## monoclinic W2S3Te (space group P2/m, #10)
rev-vdW-DF2 results
ΔEf: -0.75 eV atom⁻¹

## LiNb3O8 (space group P21/c)
PBEsol results
ΔEf: -2.69 eV atom⁻¹

## monoclinic Sc2Bi3SbTe9 (space group Cm, #8)
LDA results
remark: doubtful: it includes the strain energy of another functional's geometry
ΔEf: -0.50 eV atom⁻¹

## scheelite-type zirconium orthogermanate
rSCAN results
remark: doubtful: it includes the strain energy of another functional's geometry
ΔEf: -2.82 eV atom⁻¹

## WMn2 (space group P63/mmc)
PBEsol results
ΔEf: -0.15 eV atom⁻¹

## rhombohedral MgLaSc2Pd4 (space group R-3m, #166)
r2SCAN results
ΔEf: -0.81 eV atom⁻¹

## monoclinic Zr3Sc5Pb8 (space group Cm, #8)
SCAN results
remark: doubtful: it includes the strain energy of another functional's geometry
ΔEf: -0.42 eV atom⁻¹

## Zr2TaSe6 (space group C2/m)
rVV10 results
ΔEf: -1.09 eV atom⁻¹